Calculated properties

Sr2N2F (C2/c) | r²SCAN+D3(BJ)+SOC | computed band gap 0.00 eV
Ga2AlP2Sb (P3m1, #156) | PBEsol+D3 | computed band gap 0.00 eV
In5AlAs3Sb3 (P3m1, #156) | vdW-DF3-opt2 | computed band gap 0.00 eV
SiGe4C (P3m1, #156), at a pressure of 1.5 GPa | r²SCAN+D3(BJ) | computed band gap 0.00 eV